DFT results

## baddeleyite-type HfO2, nitrogen–aluminum complex (N_O–Al_Hf), charge +1, spin 1/2, on the O site with 3 Hf at a mean 2.08 Å, about C1 symmetry, nucleus: O with 3 Hf at 2.05 to 2.13 Å, 2.64 Å from the atom with the most spin
r2SCAN on HSE06 geometries results
remark: this charge is never the stable one; in a test radical the isotropic part was over 25% off the all-electron value
isotropic part of the ¹⁷O hyperfine tensor: -14.8 MHz
anisotropic ¹⁷O hyperfine coupling constant b (A∥ = a + 2b): -3.41 MHz